transition-state theory on HSE06-D3(BJ)//r2SCAN+rVV10 with a ωB97M-V cluster correction predicts that the reaction CH3* + H* → CH4(g) (recombinative desorption) at two bonded surface atoms (Si-CH3 and Ge-H) on otherwise hydrogen-covered silicon (110) surface (1.25 nm² cell) (remark: r2SCAN+rVV10 missed its lab check on barriers; a higher saddle may lie on the way) has a log10 of the rate constant of crossing the barrier in s⁻¹ (400 °C) of -8.1, a log10 of the rate constant of crossing the barrier in s⁻¹ (600 °C) of -3.2, a log10 of the rate constant of crossing the barrier in s⁻¹ (800 °C) of -0.1 and a log10 of the rate constant of crossing the barrier in s⁻¹ (1000 °C) of 2.1.
transition-state theory on rev-vdW-DF2//r2SCAN+rVV10 gives the reaction WF4* → WF3* + F* (further dissociation; following WF6 → WF5* + F* and then WF5* → WF4* + F*; the grafted W is bonded to four Mo of the surface) on bare Mo(110) facet (1.12 nm² cell) (remark: not checked against measurements) a log10 of the rate constant of crossing the barrier in s⁻¹ (100 °C) of 4.1, a log10 of the rate constant of crossing the barrier in s⁻¹ (200 °C) of 5.9, a log10 of the rate constant of crossing the barrier in s⁻¹ (300 °C) of 7.1 and a log10 of the rate constant of crossing the barrier in s⁻¹ (400 °C) of 7.9.
transition-state theory on HSE06-D3(BJ)//r2SCAN+rVV10 predicts that the reaction O-H* + HfCl4 → O-HfCl3* + HCl (first ligand exchange) on OH/H-terminated AlN(10-10), with one OH per surface Al and one H per surface N (0.93 nm² cell) (remark: r2SCAN+rVV10 missed its lab check on barriers; a lower path may exist) has a log10 of the rate constant of crossing the barrier in s⁻¹ (from the adsorbed state, 100 °C) of -3.7, a log10 of the rate constant of crossing the barrier in s⁻¹ (from the adsorbed state, 200 °C) of -0.3, a log10 of the rate constant of crossing the barrier in s⁻¹ (from the adsorbed state, 300 °C) of 2.0 and a log10 of the rate constant of crossing the barrier in s⁻¹ (from the adsorbed state, 400 °C) of 3.6.
transition-state theory on r2SCAN+rVV10 predicts that the etch step (*C)3Si(OH) + HF(g) + HF(g) → (*C)3SiF + HF(g) + H2O(g) (HF replacing OH, with a second HF as the proton's relay) on 4H-SiC(0001), with one OH on each top Si atom (0.98 nm² cell) (remark: this method missed its lab check on barriers; on the hexagonally stacked one of this polytype's two terraces) has a log10 of the rate constant of crossing the barrier in s⁻¹ (from the adsorbed state, 25 °C) of -20.2, a log10 of the rate constant of crossing the barrier in s⁻¹ (from the adsorbed state, 250 °C) of -6.7 and a log10 of the rate constant of crossing the barrier in s⁻¹ (from the adsorbed state, 600 °C) of 0.4.
transition-state theory on RPBE//r2SCAN+rVV10 gives the etch step *RuOF2 + *F → RuOF3(g) (the Ru is an adatom, and takes F from the terrace) on Ru(0001) with 8.9 F/nm² on the terrace (1.01 nm² cell) (remark: not checked against measurements; the products lie above the transition state) a log10 of the rate constant of crossing the barrier in s⁻¹ (25 °C) of 5.5, a log10 of the rate constant of crossing the barrier in s⁻¹ (250 °C) of 8.8 and a log10 of the rate constant of crossing the barrier in s⁻¹ (600 °C) of 10.6.
transition-state theory on HSE06-D3(BJ)//r2SCAN+rVV10 gives the reaction Ga (adatom) + Ge (top layer) → Ga (top layer) + Ge (adatom) (an adatom's exchange into the top layer) on clean Si(001)-2×1, with its top layer of Ge (2.36 nm² cell) (remark: not checked against measurements) a log10 of the rate constant of crossing the barrier in s⁻¹ (400 °C) of 5.2, a log10 of the rate constant of crossing the barrier in s⁻¹ (600 °C) of 6.9, a log10 of the rate constant of crossing the barrier in s⁻¹ (800 °C) of 7.9 and a log10 of the rate constant of crossing the barrier in s⁻¹ (1000 °C) of 8.7.
transition-state theory on rev-vdW-DF2//r2SCAN+rVV10 predicts that the reaction O-HfCl3* + H2O → O-HfCl2(OH)* + HCl (co-reactant's ligand exchange; following O-H* + HfCl4 → O-HfCl3* + HCl; the grafted Hf is bonded to one O and one OH of the surface) on α-cristobalite SiO<sub>2</sub>(101) terminated by 4.9 non-geminal single silanol groups per nm² (1.63 nm² cell) (remark: r2SCAN+rVV10 missed its lab check on barriers; the products lie above the transition state) has a log10 of the rate constant of crossing the barrier in s⁻¹ (from the adsorbed state, 400 °C) of 7.5.
transition-state theory on r2SCAN+rVV10 predicts that the reaction N-SiH3* + NH3 → N-SiH2(NH2)* + H2 (co-reactant's ligand exchange; following N-H* + SiH3(NiPr2) → N-SiH3* + HNiPr2; the grafted Si is bonded to one NH of the surface) on NH<sub>2</sub>/NH-terminated β-Si<sub>3</sub>N<sub>4</sub>(0001) (6.0 NH<sub>2</sub> nm⁻², 6.0 NH nm⁻²) (1.50 nm² cell) (remark: this method missed its lab check on barriers) has a log10 of the rate constant of crossing the barrier in s⁻¹ (from the adsorbed state, 300 °C) of -2.2 and a log10 of the rate constant of crossing the barrier in s⁻¹ (from the adsorbed state, 400 °C) of -0.6.